DFT results

crystal	symmetry	system	method	remark	formation energy [eV/atom]	measured
Al3GaGe2O10	Cm	-	TM	doubtful: it includes the strain energy of another functional's geometry	-2.40	-
Al₃In₉P₂Sb₁₀	Cm	-	DFT-r2SCAN	-	-0.25	-
Ti3Pd3Si2Ge	P-6	-	LAK	doubtful: it includes the strain energy of another functional's geometry	-0.66	-
HfMoCN	P31m	-	DFT-r2SCAN	-	-0.62	-
Zr₂I₂BrCl	P1	-	r²SCAN+D3(BJ)	-	-1.54	-
Zr₃S₅Te	P31m	2D form, 1 layer	PET-MAD-S 1.6+D3(BJ) (machine-learned potential)	-	-1.67	-
BaGa₄Al₃	P4/mmm	-	PBEsol+D3(BJ)	-	-0.22	-
HfZr₃Sb₂P₂	P3m1	-	DFT-HSE06	doubtful: it includes the strain energy of another functional's geometry	-1.27	-
PdAuCuSn₂	P3m1	-	DFT-r2SCAN	-	-0.17	-
KBiSeTe	R3m	-	PET-OMAD-S (machine-learned potential)	-	-0.69	-
A15 Ta₃Pt	-	-	SCAN	-	-0.58	-
Ti₂Co₃Ni₄Al₅	P4mm	-	DFT (LDA)	doubtful: it includes the strain energy of another functional's geometry	-0.59	-
Au₈AgZn₆	R3̄	-	PET-OMat-S (machine-learned potential)	-	-0.15	-
LiF2H	R-3m	-	vdW-DF2	-	-2.53	formation enthalpy -225.22 kcal/mol (298 K)
Ba₂LiCuAs₂	Amm2	-	DFT-HSE06	-	-0.92	-
Ba₄La₄Sb₃As	Amm2	-	DFT-PBEsol	doubtful: it relaxed to a cell whose proportions differ from the given one's by over 8%	-0.91	-